DFT results

With ωB97X-D3(BJ), we obtain for the reactant complex of the gas-phase ligand exchange GaHF2 + AlH3 → GaH2F + AlH2F (singlet) a r_Ga–F (bond cleaved in the reaction) of 1.75 Å, a gallium-fluorine bond order from Mayer analysis for the bond that the reaction breaks of 1.01, a r_Al–H (bond cleaved in the reaction) of 1.78 Å, an aluminum-hydrogen bond order from Mayer analysis for the bond that the reaction breaks of 0.46, a Ga–H distance (bond formed in the reaction) of 1.71 Å and a bond order (Mayer) of the Ga–H bond formed on going from reactants to products of 0.47.
Calculations on the initial complex formed between Ga(OH)F2 and H2O in the gas phase before protolytic cleavage to Ga(OH)2F and HF (singlet) with ωB97X-D3(BJ) yield a r_Ga–F (bond cleaved in the reaction) of 1.77 Å, a gallium-fluorine bond order from Mayer analysis for the bond that the reaction breaks of 0.95, a r_H–O (bond cleaved in the reaction) of 0.97 Å, a hydrogen-oxygen bond order from Mayer analysis for the bond that the reaction breaks of 0.95, a Ga–O distance (bond formed in the reaction) of 2.06 Å and a bond order (Mayer) of the Ga–O bond formed on going from reactants to products of 0.44.